[PBEsol] LiTaCoAl in F-43m: electron band mass = 0.65 mₑ
[mTASK] ordered Cd0.5Zn0.5Se in Pmn21: electron band mass = 0.16 mₑ
[r2SCAN] stannite copper cadmium germanium sulfide: electron band mass = 0.14 mₑ
[LDA] Ta2WMoO11 in R3m, freestanding sheet, 2L: electron band mass = 0.57 mₑ
[PBEsol] Ba2CaB2Se2S4 in P-1: electron band mass = 0.87 mₑ
[rMGGAC] chromium disulfide in R3m, freestanding sheet, 2L: electron band mass = 0.87 mₑ
[r2SCAN] Cd5Se3Te2 in Imm2: electron band mass = 0.09 mₑ
[HISS] scandium thiophosphate in P-1: electron band mass = 0.98 mₑ